Calculations on the (211) surface of Ni7O8 [Fm-3m] with DFT (r2SCAN) yield a surface energy σ of 1.9 J m-2.

Calculations on MgV2O5 [Cmcm] with r2SCAN+U yield a calculated electronic band gap of 2.2 eV.